First-principles data

PBEsol gives interstitial B at the Si-terminated CoSi$_2$(111)/Ta-terminated WC-type TaN(0001) coincidence interface (1 solute per 0.86 nm², 7:12 surface unit cell match, twist angle 10.9°, TaN strain -2.2% and -2.2%) (remark: not checked against measurements; an idealized interface, with no sites tried inside the TaN) a segregation energy from an interstitial site in bulk CoSi2 (negative if bound) (most stable site) of -2.55 eV.